Compound  Case  Functional  Result
GaSbBr$_{6}$  two-dimensional crystal, isotropic in-plane strain of +6%  DFT (PBE)  strain energy 26.59 meV per atom; avg. in-plane σ$_{2D}$ (tension > 0) 1.314 N/m
molybdenum  ε$_{biax}$ = +2.4% in the (001) plane, all other strains zero  MEAM (force field)  strain energy 33.20 meV per atom; ⟨σ$_{∥}$⟩ (tension positive) 13.40 GPa